Zr3S2Se4 (C2/m), atomically thin sheet, 3 layers by r2SCAN+D3(BJ) (remark: doubtful) → mean electron mass 0.46 m_e
HfSn2S2Se4 (C2/m) by HLE17 → mean electron mass 0.91 m_e
2H-WS2 (P63/mmc) by r2SCAN+rVV10 → mean electron mass 0.53 m_e
Mg5CdHg2Se8 (Cm) by r2SCAN → mean electron mass 0.13 m_e
BeAg2SiSe4 (I-4) by PBEsol → mean electron mass 0.14 m_e
CoTeMoO6 (P21212) by r2SCAN (remark: not the ground state; doubtful) → mean electron mass 1.87 m_e
orthorhombic perovskite YGaO3 by PBEsol → mean electron mass 0.46 m_e
ZrF4 (Ccce), atomically thin sheet, 3 layers by rVV10 → mean electron mass 2.57 m_e
TiMnCoGe (F-43m) by r2SCAN → mean electron mass 2.25 m_e
ZrBrClI2 (C2) by rev-vdW-DF2 (remark: doubtful) → mean electron mass 2.37 m_e
Zn3V2O8 (R-3m) by LDA → mean electron mass 3.41 m_e
LaAuO (R-3m) by SCAN+rVV10 → mean electron mass 0.60 m_e
SrAgO2 (C2/m) by N12-SX (remark: doubtful) → mean electron mass 0.53 m_e
CsAuClF2 (C2/m) by WC (remark: doubtful) → mean electron mass 6.40 m_e
CsTiTeSe (Cc) by r2SCAN+SOC (remark: doubtful) → mean electron mass 1.90 m_e
ScInS3 (Cmc21) by LDA (remark: doubtful) → mean electron mass 0.73 m_e
Rh2P2SeS (P21) by PBEsol (remark: doubtful) → mean electron mass 1.07 m_e
ScCuOS (R-3m) by HSE06 → mean electron mass 1.21 m_e
Ba2FeNbO6 (Fm-3m) by r2SCAN (remark: not the ground state; doubtful) → mean electron mass 0.72 m_e
CaPbSn2Te2S2 (Imma) by r2SCAN (remark: doubtful: the gap is so narrow that the bands may be inverted) → mean electron mass 0.17 m_e
Br4I3Cl (Imm2) by PBEsol+D3(BJ) → mean electron mass 0.82 m_e
RbKAuAs (Ama2) by vdW-DF3-opt1 → mean electron mass 0.33 m_e
MgCdTe2 (Cm) by GLLB-SC → mean electron mass 0.17 m_e
InAl3P2Sb2 (C2) by PBEsol → mean electron mass 0.35 m_e
Bi2MoO6 (C2/m) by SG4 (remark: doubtful) → mean electron mass 5.50 m_e
Na2ZnTiSSe3 (Cm) by PBEsol (remark: doubtful) → mean electron mass 0.82 m_e
As4O2Se3S (Cm) by r2SCAN+D3(BJ) → mean electron mass 0.37 m_e
In2Si2O7 (Fd-3m) by TASK → mean electron mass 0.34 m_e
BaSrHfSe4 (Pm) by r2SCAN → mean electron mass 0.64 m_e
InAlS3 (Cmc21) by r2SCAN+rVV10 → mean electron mass 0.35 m_e
HgP2 (Pna21) by HISS → mean electron mass 0.55 m_e
Cd4I5Br3 (Pm) by r2SCAN+D3(BJ) → mean electron mass 0.62 m_e